Calculated properties

formula  space group  functional  result
Cs4CrS4  P42/nmc, no. 137  r2SCAN+rVV10  electron eff. mass (ab plane) 4.5 m₀; electron effective mass along the c axis 12 m₀
Rb3LaSm2Te6  C2/m  r2SCAN+rVV10  average electron effective mass 0.53 m₀
Ni2Cu2Zn7  Imm2, no. 44  r²SCAN  density 8.26 g cm⁻³
CaLaPd5P2  P4/mmm, no. 123  r²SCAN  E_f -0.93 eV atom⁻¹
Ca5SnS6  C2/m, no. 12  r²SCAN  energy offset between the first and second valence bands 1.11 eV
CsPrHgSe3  Cmcm, no. 63  r2SCAN+rVV10  K/μ 1.59; longitudinal speed of sound 2.80 km s⁻¹; speed of sound (transverse waves) 1.64 km s⁻¹; mean sound velocity v_m 1.81 km s⁻¹; Debye temperature 169 K; amorphous limit of the lattice thermal conductivity 0.33 W/m-K
PdAg  P-6m2, no. 187  r²SCAN  shear modulus μ 45.7 GPa; tensile modulus 124 GPa; negative ratio of transverse to axial strain 0.35; density 11.1 g cm⁻³; bulk modulus B 142 GPa; universal anisotropy index A^U 0.36
SrLaON  R3m, no. 160  r2SCAN shifted to the HSE06 gap  long-wavelength refractive index 2.25; ε_∞ 5.07; index of refraction at 589 nm 2.39; Δn (long-wavelength limit) 0.098; birefringence Δn at 589 nm 0.134; absorption threshold for vertical transitions at α = 1 μm⁻¹ 2.71 eV
Sc3Pd2PtGa3  P-62m, no. 189  r²SCAN  number of electrons in occupied 3d states per Sc atom 1.8; centre of gravity of the occupied Sc 3d states with respect to the Fermi energy -2.19 eV; number of electrons in occupied 4d states per Pd atom 9.2; centre of gravity of the occupied Pd 4d states with respect to the Fermi energy -3.71 eV; number of electrons in occupied 5d states per Pt atom 8.9; centre of gravity of the occupied Pt 5d states with respect to the Fermi energy -3.82 eV
sodium hexabromorhenate  R-3, no. 148  r2SCAN+rVV10  magnitude of the spin contribution to the rhenium magnetic moment in the presence of SOC 1.94 Bohr magnetons
CrSnF4  C2/c, no. 15  r2SCAN+U  site-averaged Cr spin moment (incl. induced contributions) 4 Bohr magnetons
KCrP2S7  C2  r²SCAN  mean atoms-in-molecules (AIM) basin volume for K 23.3 Å³; mean atoms-in-molecules (AIM) basin volume for Cr 9.9 Å³; mean atoms-in-molecules (AIM) basin volume for P 10.3 Å³; mean atoms-in-molecules (AIM) basin volume for S 29.7 Å³